Computed values

With HSE06 ΔSCF on r2SCAN+rVV10 geometries, we obtain for a surface C atom (bonded to 3 C, and to O of the adsorbate; 0.1 Å above the adsorbate-free surface's top heavy atom) beside intact adsorbed MoO2Cl2 on clean diamond C(100)(2×1), symmetric-dimer reconstruction (adsorption density 0.99 nm⁻²) (remark: its lab check passed, but had no case like this; partly dissociated, with a bond stretched by over 18%) a BE(C 1s) relative to E_vac of the surface prior to adsorption (single-line experimental calibration) of 292.26 eV and a carbon 1s core-electron binding energy shift (ΔCEBE) from the same level in the substrate of 1.26 eV.
With optB86b-vdW on r2SCAN geometries, we obtain for Pd migration by the interstitial mechanism in Ti in P63/mmc (remark: not checked against measurements; a lower path may be missing) a highest saddle-point energy along the Pd diffusion path relative to bulk Pd of 1.56 eV.
With transition-state theory on r2SCAN+rVV10, we obtain for the reaction Cl* + H* → HCl(g) (recombinative desorption) at two top atoms that face each other across a trough (Ga-Cl and P-H) on otherwise bare GaP(110) surface (1.25 nm² supercell) (remark: this method missed its lab check on barriers; the products lie above the transition state; the saddle may be that of another motion) a log_10 of the elementary rate constant k in s⁻¹ for passage over the barrier at T = 400 °C of 6.1, a log_10 of the elementary rate constant k in s⁻¹ for passage over the barrier at T = 550 °C of 7.5 and a log_10 of the elementary rate constant k in s⁻¹ for passage over the barrier at T = 700 °C of 8.5.
Calculations on the reaction SiH3N(CH3)2* → N(CH3)2* + SiH3* on Si-terminated TaSi2(10-12) precovered with 3.9 N(CH3)2 per nm² (1.53 nm² cell) with r2SCAN+rVV10//rev-vdW-DF2 (remark: the same calculation in rev-vdW-DF2 missed its lab check on clean surfaces' barriers; the barrier may be far too high, as the path may not begin at the reactant's lowest pose; the layer rearranges into a higher form than its reference, and a lower one may exist; a lower path, on which other bonds change too, may exist) yield an Ea,app (from the gas-phase reactant) of 0.75 eV.
With harmonic transition-state theory on optB88-vdW//rev-vdW-DF2, we obtain for the surface reaction BH3_ads → BH2_ads + H_ads on Ir(211) with 14.6 × 10¹⁴ cm⁻² of preadsorbed F (surface cell area 1.09 nm²) (remark: the same calculation in rev-vdW-DF2 missed its lab check on clean surfaces' barriers; the layer rearranges into a higher form than its reference, and a lower one may exist; the layer has a lower arrangement that the search missed; the barrier may be far too high, as the path may not begin at the reactant's lowest pose; the saddle has no imaginary mode on a rigid slab; the saddle is mainly another motion than the bond's breaking) a decadic logarithm of the forward rate coefficient in s⁻¹ at 200 °C of 10.3, a decadic logarithm of the forward rate coefficient in s⁻¹ at 300 °C of 10.7 and a decadic logarithm of the forward rate coefficient in s⁻¹ at 400 °C of 11.1.
Calculations on solid Mn(C4H11NO)(acac)2 (C4H11NO has SMILES CN(C)CCO) (crystalline molecular solid, P-1 symmetry, primitive-cell Z = 2) with rev-vdW-DF2 (remark: this method missed its lab check on differences between like compounds; this functional's sublimation energies depend on the pseudopotentials) yield a sublimation energy excluding zero-point and thermal contributions of 153.1 kJ mol⁻¹, a Δ_subH at 298 K of 149.4 kJ mol⁻¹, a cohesive energy of the crystal relative to unrelaxed molecules of 185.1 kJ mol⁻¹ and an intramolecular energy change on going from the crystal conformation to the relaxed gas-phase conformation of -32.0 kJ mol⁻¹.
Calculations on an In vacancy near the interface of pseudomorphic In0.5Ga0.5As on InP(001) (0.8 Å into the InP from interface 1, at a site bonded to 2 As + 2 P) with hybrid DFT (HSE06) (remark: one site in one model; one charge is only metastable; the defect moves or rebonds away from this site; not converged with the cell's size; this method missed its lab check) yield a thermodynamic charge transition level ε(+3/+1) referenced to the In0.5Ga0.5As valence band maximum of -0.07 eV, a trap depth below the In0.5Ga0.5As conduction band edge, +3/+1 transition of 0.58 eV, a thermodynamic charge transition level ε(+3/+1) referenced to the InP valence band maximum of 0.39 eV, a trap depth below the InP conduction band edge, +3/+1 transition of 0.93 eV, a thermodynamic charge transition level ε(+2/+1) referenced to the In0.5Ga0.5As valence band maximum of -0.35 eV and a trap depth below the In0.5Ga0.5As conduction band edge, +2/+1 transition of 0.87 eV.
With RPBE//r2SCAN+rVV10, we obtain for the reaction O-WCl4* + H2O → O-WCl3(OH)* + HCl (co-reactant's ligand exchange; following O-H* + WCl5 → O-WCl4* + HCl; the grafted W is bonded to one O and one OH of the surface) on amorphous InGaZnO4 with 6.9 OH/nm² (1.16 nm² surface cell) (remark: not checked against measurements; charge probably enters the slab's conduction band, so it's sensitive to the k-mesh and method; one patch of a glass that a learned potential made; other bonds change too; the reference surface relaxed to a lower form; the starting fragment isn't quite the equation's) a reaction energy after desorption of the gaseous product, relative to the separated reactants of -0.48 eV.
Calculations on the aqueous reaction with reactants NH2OH and SiF2(OH)(CH2SiH3) and products SiH3(CH3) and SiF2(OH)(ONH2) (pure water as a continuum only, non-dissociated solutes at 1 mol/L) with DLPNO-CCSD(T)/CBS//B3LYP-D4 plus ωB97M-V/SMD solvation (remark: checked against only a few measurements) yield a G(products) − G(reactants) at 25 °C of -73.0 kJ mol⁻¹.
Calculations on an interstitial W atom (W_i) in magnesium aluminium oxide spinel with DFT (r2SCAN) (remark: the spin is unsure; a lower state may be missing) yield a number of singly occupied orbitals in the -2 charge state of 0.0, a local magnetic moment on the W atom in charge state +4, within its PAW sphere of 1.64 μB, a local magnetic moment on the W atom in charge state +3, within its PAW sphere of 2.48 μB, a local magnetic moment on the W atom in charge state +2, within its PAW sphere of 1.69 μB, a local magnetic moment on the W atom in charge state +1, within its PAW sphere of 0.83 μB and a local magnetic moment on the W atom in charge state -1, within its PAW sphere of 0.67 μB.
With DFT (r2SCAN), we obtain for a Zn atom (bonded to 4 O at 1.95 to 2.02 Å) in amorphous In-Ga-Zn-O (In:Ga:Zn = 5:1:6) (pristine structure from quench run 7) (remark: such values missed their lab check; a learned potential made the glass) a ⁶⁷Zn C_Q of -13.9 MHz and an asymmetry parameter η of the electric field gradient tensor of 0.28.
Calculations on a Ga atom (bonded to 5 O; 3.85 Å from the defect) at an O vacancy (charge 0; the missing O was bonded to 3 Ga; nearest metals Ga at 1.5 Å, Ga at 1.7 Å, Ga at 2.9 Å, Ga at 3.0 Å and Zn at 3.5 Å) in amorphous Ga-Zn oxide (Ga:Zn = 5:1) with HSE06 on r2SCAN geometries (remark: such values missed their lab check; a learned potential made the glass) yield a gallium-71 quadrupolar coupling C_Q of 13.1 MHz.
With PBE0-D3(BJ)/SMD//B3LYP-D4, we obtain for the aqueous cleavage of the Si-O bond of Si(OH)2F-OSiH3 (a cluster model of SiO2) by H3PO4 with H3O⁺ (3 further explicit waters, etchant at 1 mol/L, its parts already together, associative path) (remark: this method missed its lab check) a Gibbs free energy change at 25 °C from the separated reactants to transition state 1 (Si-O bond-forming step) of 50.7 kJ mol⁻¹, a Gibbs free energy of the first intermediate (adduct) relative to the separated reactants at 25 °C of 30.8 kJ mol⁻¹, a second-intermediate free energy referenced to the free reactants (adduct, 25 °C) of 68.6 kJ mol⁻¹ and a Gibbs energy ΔG of the post-reactive complex relative to the reactants at infinite separation (25 °C) of 29.7 kJ mol⁻¹.
With r2SCAN ΔSCF on r2SCAN+rVV10 geometries, we obtain for a surface Zr atom (bonded to 7 O, and to O of the adsorbate; 1.2 Å below the adsorbate-free surface's top heavy atom) beside intact adsorbed RuCpEt(CO)2 on hydroxylated monoclinic ZrO2(-111), with 4.5 bridging OH per nm² (coverage 0.75 per nm²) (remark: its lab check passed, but had no case like this; its calibration, in a metal, may not carry over; less sure for a transition metal in a compound) a BE(Zr 3d5/2) relative to E_vac of the surface prior to adsorption (single-line experimental calibration) of 186.61 eV.
With RPBE, we obtain for Mn on the Co site at the CSL interface between Si-terminated CoSi2(111) and Si-terminated 3C-SiC(111) (Γ = 1/1.10 atoms/nm², 9:13 interface supercell, twisted by 13.9°, SiC lattice strained 1.5% and 1.5%) (remark: the same calculation in r2SCAN missed its lab check; an idealized interface, with no sites tried inside the SiC) a Rice-Wang change in work of separation per solute atom, solute on the CoSi2 fracture surface (negative if embrittling) of 0.11 eV.
With hybrid DFT (HSE06), we obtain for a Ge dangling bond backed by two Si and one Ge near the interface of SiO2 on relaxed Si0.25Ge0.75(001) (0.9 Å into the Si0.25Ge0.75 from interface 1, total charge 0, reaction: Ge-H + H′2 → Ge-H′ + HH′) (remark: one path at one site in one model; this method missed its lab check) a forward barrier height of 3.02 eV.
Calculations on In_As near the HfO2/InAs(001) interface with In termination of the InAs (InAs side of interface 1 (upper cation-terminated (001) face, against HfO2), 8.2 Å deep, coordinated by 4 In) with hybrid DFT (HSE06) (remark: one site in one model; one charge is only metastable; this method missed its lab check) yield an ε_vert(0→-1) − E_VBM(InAs) of 0.92 eV, a Franck-Condon relaxation energy in charge state -1 after the vertical transition from 0 of 0.34 eV, an ε_vert(-1→0) − E_VBM(InAs) of 0.33 eV, a Franck-Condon relaxation energy in charge state 0 after the vertical transition from -1 of 0.26 eV and a mass-weighted atomic displacement on charge capture or emission, ΔQ (0/-1) of 5.0 amu^½ Å.
Calculations on SiC in F-43m (in compression along [110], other stresses relaxed) with DFT (r2SCAN) (remark: not checked against measurements; in r2SCAN an instability sets in before the peak) yield a first-peak true compressive stress of the perfect crystal of 142.2 GPa, a compressive engineering strain at peak stress of 20 % and a σ_ideal/E of 0.289.
Calculations on the reaction O-SiH3* + tBuOH → O-SiH2(OtBu)* + H2 (co-reactant's ligand exchange; following O-H* + SiH3(NiPr2) → O-SiH3* + HNiPr2; the grafted Si is bonded to one O of the surface) on α-cristobalite SiO2(101) surface with 4.9 single silanol groups/nm² (1.63 nm² supercell) with RPBE//r2SCAN+rVV10 (remark: r2SCAN+rVV10 missed its lab check on barriers; a higher saddle may lie on the way) yield a reaction barrier with respect to the adsorbed initial state of 1.86 eV, a transition-state energy relative to the separated reactants of 1.52 eV and a reverse barrier from the adsorbed products of 2.12 eV.
Calculations on the band of the bend of SiH bonded to three Si (4 modes per cell) beside the reacting site before the step AsH3(g) → AsH2* + H* (at two bonded surface atoms (bare Si and bare Si)) on Si(110) covered with hydrogen except at the reacting site (cell area 1.3 nm²) with r2SCAN+rVV10 (remark: not checked against measurements) yield an integrated IR absorption intensity per cell, polarised along the surface normal of 2.4 km/mol.
Calculations on Cd on Ti's site in Ti3SiC2 in P63/mmc (the lowest of the inequivalent sites) with PBEsol on r2SCAN geometries (remark: not checked against measurements) yield a defect formation energy of dissolved Cd, chemical potentials fixed by bulk Cd and bulk Ti of 4.66 eV.
With HSE06+D3(BJ), we obtain for the hydrogen interstitial (H_i) in the vicinity of the monolayer MoS2/a-Al2O3 interface (monolayer MoS2, 0.4 Å from interface 1, O CN = 1 at q = +1, S CN = 1 at q = -1) (remark: one site in one model; shallow levels aren't counted; its depth differs with its charge) an equilibrium defect charge for any Fermi-level position within the band gap of monolayer MoS2 of 1 e.
With HSE06 on r2SCAN geometries, we obtain for an In atom (bonded to 6 O; to 5 O without the defect; 3.55 Å from the defect) at an O vacancy with one H 2.8 Å away (charge -1; as H on metal; the missing O was bonded to 3 In; the metals nearest to the vacant site are In at 1.4 Å, Zn at 2.0 Å, Zn at 2.4 Å, In at 2.5 Å and Zn at 3.2 Å) in amorphous In-Zn oxide (In:Zn = 2:1) (remark: such values missed their lab check, which had only other elements; a learned potential made the glass; the structure isn't a minimum in HSE06; it may ionize in a larger cell; metals trap two of the electrons, and in HSE06 such forms are almost never as stable as charge +1) a C_Q (e²qQ/h) of ¹¹⁵In of -113 MHz.
Calculations on a Sn-for-Hf substitution next to an Y-for-Hf substitution (Sn_Hf–Y_Hf) in monoclinic hafnium(IV) oxide in P21/c, no. 14 (charge +1, spin 1, about C1 symmetry, nucleus: O with 1 Sn at 2.01 Å, 1 Hf at 2.10 Å, 1 O at 2.25 Å and 1 Y at 2.38 Å, 3.02 Å from the atom with the most spin) with hybrid DFT (HSE06) yield a ¹⁷O isotropic hyperfine coupling constant of -20.8 MHz, an A_dip(¹⁷O) (A∥ = A_iso + 2A_dip) of -27.6 MHz, a ¹⁷O CQ of 6.18 MHz, a ηQ of 0.74, a net spin within the atom's Voronoi cell of 0.347 electrons and a l = 0 projected spin population in the atom's PAW sphere of 0.008 electrons.
Calculations on an interstitial P atom (P_i) in TiAlN2 in I41/amd, no. 141 (energetically most favorable site, gaseous P2 as the P reservoir) with PBEsol on rescaled r2SCAN geometries (remark: not checked against measurements; the small cell strains the interstitial, raising its energy) yield an E_sol (no ZPE) of 6.28 eV and a ΔE_sol (with r2SCAN ZPE correction) of 6.35 eV.
With ωB97M-V/SMD//B3LYP-D4, we obtain for the aqueous cleavage of the Ta-O bond of TaO(OH)2-OTaO(OH)2 (a cluster model of Ta2O5) by OH⁻ (2 further explicit waters, etchant at 1 mol/L, hydrolysis) (remark: this method missed its lab check; includes the metal's uptake of water; the metal may hold too few waters; forms with a further bridge, which can be much lower, were left out) a ΔG of the reactant complex vs. separated reactants (25 °C) of -125.0 kJ mol⁻¹ and a Gibbs energy ΔG of the post-reactive complex relative to the reactants at infinite separation (25 °C) of -75.0 kJ mol⁻¹.
Calculations on F on N's site with added H near the interface of Si3N4 on the polar faces of GaN (3.2 Å deep in GaN, interface 1, Ga-face (0001) GaN/Si3N4) with DFT (r2SCAN) (remark: one site in one model; a metastable level in HSE06; its depth differs with its charge; the same calculation in HSE06 missed its lab check) yield a thermodynamic charge transition level ε(+3/+2) referenced to the GaN valence band maximum of 1.73 eV.
With RPBE//rev-vdW-DF2, we obtain for cyclo[C(CH2CH3)CH2CH2CH2CH2]* ⟶ cyclo[C(CH2CH3)CH2CH2CH2CH]* + H* on NiAl(100) with Al termination a forward activation barrier from the adsorbed reactant of 1.01 eV.
Calculations on Y on Ba's site in rhombohedral BaTiO3 in R3m with hybrid DFT (HSE06) yield a nearest-neighbour distance dNN of Y (neighbour: O), charge +1 of 2.26 angstrom, an Y displacement from the ideal lattice site, charge state +1 of 0.54 angstrom, a nearest-neighbour distance dNN of Y (neighbour: O), charge 0 of 2.26 angstrom and an Y displacement from the ideal lattice site, charge state 0 of 0.55 angstrom.
Calculations on the ligand transfer F* + SiHCl(CH3)2 → Cl* + SiHF(CH3)2, which hands Cl to a top In atom (originally bonded to 3 O and 3 F) on bixbyite-structure In2O3(111) fluorinated to 3.4 F per nm² (1.78 nm² surface cell) with transition-state theory on r2SCAN+rVV10 (remark: this method missed its lab check on barriers; the reagent may bind far more strongly at the surface's O) yield a log10 of the surface reaction rate constant in s⁻¹ at 150 °C, from the adsorbed state of 2.4, a log10 of the surface reaction rate constant in s⁻¹ at 250 °C, from the adsorbed state of 4.3 and a log10 of the surface reaction rate constant in s⁻¹ at 350 °C, from the adsorbed state of 5.5.
With hybrid DFT (HSE06), we obtain for a Hf-for-La substitution next to an interstitial H atom (Hf_La–H_i) in A-lanthanum sesquioxide (charge -1, spin 1/2, about Cs symmetry, nucleus: O with 4 La at 2.32 to 2.41 Å, 2.41 Å from the atom with the most spin, mean of 2 alike) (remark: a lower, rearranged state exists; the cell is far too small for this state) a principal component of A(¹⁷O) with the smallest absolute value of 1.47 MHz, a ¹⁷O principal hyperfine coupling constant (middle by magnitude) of 1.62 MHz, a ¹⁷O HFC principal value Aii (greatest in magnitude) of -11.3 MHz and a core-polarization contribution to the ¹⁷O isotropic hyperfine coupling constant of 3.08 MHz.
Calculations on a Pt-for-Hf substitution (Pt_Hf) in hafnium zirconate in Pc, no. 7 (polar orthorhombic phase, Hf and Zr in alternate (001) planes, charge -3, spin 1/2, about C1 symmetry, nucleus: O with 2 Zr at 2.05 to 2.19 Å and 1 Hf at 2.15 Å, 2.64 Å from the atom with the most spin) with r2SCAN on HSE06 geometries (remark: this charge is never the stable one) yield a net spin within the atom's Voronoi cell of 0.100 electrons.